Within DFT-r2SCAN, Zn substituting for Ga in ZrAuGaSn (space group Pmmm) (1 in 8) is found to have a lattice parameter along the a axis of 4.068 Å, a b-axis lattice constant of 4.271 Å, a lattice parameter c of 4.431 Å, a mean dopant–neighbour distance over the 12 closest atoms of 2.978 Å and a per-atom volume change ΔV/V0 of -0.183 %. Within DFT-r2SCAN, Sn_Ge (6-fold site) in ZrRh6Ge4 (space group #187) (doped with 8.33% tin) is found to have a lattice parameter along the a axis of 7.173 Å, a lattice parameter c of 3.764 Å, a mean dopant–neighbour distance over the 6 closest atoms of 2.602 Å and a per-atom volume change ΔV/V0 of 1.603 %. Within DFT-r2SCAN, MnBi2S4 (space group #2) (remark: not the ground state) is found to have a lattice parameter along the a axis of 3.921 Å, a b-axis lattice constant of 6.653 Å and a lattice parameter c of 13.65 Å. Cr substituting for Ge in CuInGeO4 (space group Cc) (1 in 4) was studied in DFT-r2SCAN, where its lattice parameter along the a axis equals 6.561 Å, its b-axis lattice constant equals 10.30 Å, its lattice parameter c equals 6.202 Å, its mean dopant–neighbour distance over the 4 closest atoms equals 1.792 Å and its per-atom volume change ΔV/V0 equals -0.326 %. Ca2VO3 (space group #12) was studied in DFT-HSE06, where its lattice parameter along the a axis equals 5.665 Å, its b-axis lattice constant equals 3.297 Å and its lattice parameter c equals 7.877 Å. Zr6InBi (space group #200) was studied in DFT-r2SCAN, where its lattice parameter along the a axis equals 5.673 Å, its ρ_calc equals 7.923 g/cc, its mean distance to the closest neighbouring atom equals 2.888 Å and its average bond length from Bi to its 12 closest atoms equals 3.181 Å. Within DFT-r2SCAN, Cs2PdSb2 (space group #15) is found to have a lattice parameter along the a axis of 7.675 Å, a b-axis lattice constant of 15.25 Å and a lattice parameter c of 6.845 Å. Within DFT-r2SCAN, TiCuAl4 (space group I4/mmm) is found to have a lattice parameter along the a axis of 6.362 Å and a lattice parameter c of 5.474 Å.